DFT results

[DFT (PBEsol)] BaGa [P63/mmc], neutral Ga vacancy (V_Ga), 24-atom supercell, Ba-rich conditions (remark: doubtful): formation energy = 0.07 eV
[DFT (PBEsol)] HfZrSnN [P-6m2], neutral Hf vacancy (V_Hf), pure-element reservoirs, 32-atom supercell (remark: doubtful): formation energy = 2.04 eV
[BEEF-vdW] Ca2MnPd3As4 [P-4m2], neutral antisite Pd on the As sublattice (Pd_As) (site 2 of 3), pure-element reservoirs, 30-atom supercell (remark: doubtful: it includes the strain energy of another functional's geometry): formation energy = 0.17 eV
[HSE06 hybrid DFT] SnGeSi6 [Pmm2], neutral Ge vacancy, 32-atom cell, from the pure elements (remark: doubtful: it includes the strain energy of another functional's geometry): formation energy = 4.15 eV
[HSE06 hybrid DFT] Pb5SnS5Te [Cm], neutral native Pb interstitial (Pb_i), pure-element reservoirs, 36-atom supercell (remark: doubtful: it includes the strain energy of another functional's geometry): formation energy = 1.32 eV
[vdW-DF-C09] Pd5AuIn3 [P63/mcm], neutral Au vacancy (V_Au), pure-element reservoirs, 36-atom supercell (remark: doubtful: it includes the strain energy of another functional's geometry): formation energy = 1.18 eV
[DFT (PBEsol)] Y2Ir3Ga [R-3m], neutral Y vacancy (V_Y), pure-element reservoirs, 24-atom supercell: formation energy = 3.18 eV
[DFT (PBEsol)] La2IrAu3Ga4 [P-4m2], neutral antisite Au on the Ga sublattice (Au_Ga) (site 2 of 3), pure-element reservoirs, 30-atom supercell: formation energy = 0.65 eV
[vdW-DF2] La2RhPtZn4 [Amm2], neutral La vacancy (V_La) (13-fold site), pure-element reservoirs, 32-atom supercell (remark: doubtful: it includes the strain energy of another functional's geometry): formation energy = 1.46 eV
[SCAN+rVV10] RbNiInCl6 [P312], neutral native In interstitial (In_i), pure-element reservoirs, 27-atom supercell (remark: doubtful: it includes the strain energy of another functional's geometry): formation energy = 1.17 eV
[r²SCAN+D3(BJ)+SOC] Sc10Sb3As3 [P-62m], neutral native Sb interstitial (Sb_i), pure-element reservoirs, 32-atom supercell (remark: doubtful: it includes the strain energy of another functional's geometry): formation energy = -1.91 eV
[BEEF-vdW] Zr5C2N3 [I4/mmm], neutral N vacancy (V_N) (site 2 of 2), pure-element reservoirs, 50-atom supercell (remark: doubtful: it includes the strain energy of another functional's geometry): formation energy = 3.00 eV